Simulation summary

Ti3Mn3IrRh2Sn3 in Imm2
functional: r2SCAN+rVV10
cell volume per atom: 14.6 Å³ per atom